r²SCAN gives BaGaAsF in P4/nmm a Ba 5p electron count per atom (filled states) of 5.9, a Ba 5p-band center vs. EF (occupied states) of -14.52 eV, a Ga 4s electron count per atom (filled states) of 1.4, a Ga 4s-band center vs. EF (occupied states) of -6.10 eV, a Ga 4p electron count per atom (filled states) of 1.6 and a Ga 4p-band center vs. EF (occupied states) of -4.29 eV. r2SCAN+U predicts that Sr₂LaMoO₆ in P2₁/c has a La 5d electron count per atom (filled states) of 1.3, an occupied La 5d band center relative to the valence band maximum of -3.75 eV, a La 4f electron count per atom (filled states) of 0.3, an occupied La 4f band center relative to the valence band maximum of -2.72 eV, a Mo 4d electron count per atom (filled states) of 3.5 and an occupied Mo 4d band center relative to the valence band maximum of -4.70 eV. r²SCAN gives SrLaCu in Pmma a La 5d electron count per atom (filled states) of 2.5, a La 5d-band center vs. EF (occupied states) of -1.52 eV, a La 4f electron count per atom (filled states) of 0.1, a La 4f-band center vs. EF (occupied states) of -1.51 eV, a Cu 3d electron count per atom (filled states) of 9.7 and a Cu 3d-band center vs. EF (occupied states) of -3.27 eV. r2SCAN+rVV10 gives LiSn₂Br₆ in Pnnm a Sn 5s electron count per atom (filled states) of 1.8, a Sn 5s-band center vs. EF (occupied states) of -5.70 eV, a Sn 5p electron count per atom (filled states) of 1.6, a Br 4p electron count per atom (filled states) of 5.4 and a Br 4p-band center vs. EF (occupied states) of -2.77 eV.